Within RPA@PBEsol on r2SCAN+rVV10 geometries, a bilayer of H-WSTe (S-W-Te from the bottom) on WSe2 in AbA CaC stacking (sites lettered from the bottom, anions in capitals, strained to a common lattice) (remark: not checked against measurements; sensitive to the layer spacing, which this method didn't relax) is found to have a relative energy with respect to AbA BcB stacking of 7.99 meV per unit cell.

Within B2GP-PLYP-D3(BJ)//ωB97X-D3(BJ), the gas-phase dissociative ionization e⁻ + InMe(OH) → InMe + OH⁺ + 2 e⁻ (remark: not checked against measurements) is found to have a minimum energy thermochemically required for the reaction at 0 K of 15.34 eV.